First-principles data

gaseous Ru(CO)3(NCMe), name: (acetonitrile)tricarbonylruthenium
functional: ωB97X-D3(BJ)
shortest Ru-C distance (center to ligand): 1.863 Å
longest Ru-C distance (center to ligand): 1.909 Å
Ru-N distance: 2.089 Å
smallest C-Ru-C angle: 90 degrees
largest C-Ru-C angle: 140 degrees
smallest C-Ru-N angle: 92 degrees

inward diffusion of F at the Al/Rh-terminated RhAl(110) surface, 1.3 F atoms/nm², from its most stable site on the surface to that 2.15 to 4.3 Å deep
functional: r2SCAN+rVV10 on rescaled rev-vdW-DF2 geometries
remark: not checked against measurements; has an imaginary mode, so a lower structure may lie near
overall barrier (without zero-point energy): 5.15 eV

alpha-quartz SiO2 (P3221), N on O's site next to interstitial Cu, charge +2, spin 1, about C1 symmetry, nucleus: Si with 3 O at 1.57 to 1.64 Å and 1 N at 1.77 Å, 1.77 Å from the atom with the most spin, mean of 2 alike
functional: r2SCAN on HSE06 geometries
remark: the isotropic part lacks core polarization
isotropic ²⁹Si hyperfine coupling a: 17.4 MHz
axial ²⁹Si hyperfine coupling b (A∥ = a + 2b): -0.40 MHz

first transition state in the aqueous cleavage of the Si-O bond of Si(CH=CH2)(OH)2-OSiH3 (a cluster model of a low-k film or a silane's monolayer) by HF with H3O⁺, 3 further explicit waters, etchant at 1 mol/L, its parts already together, associative path; at this point: Si-F forms and H transfer
functional: ωB97M-V/SMD//B3LYP-D4
Si-O Wiberg bond order (bond to the leaving group): 0.64
intrinsic atomic orbital charge on the central Si: 1.80 e
intrinsic atomic orbital charge on the leaving O: -1.04 e
Si-F Wiberg bond order (forming bond): 0.23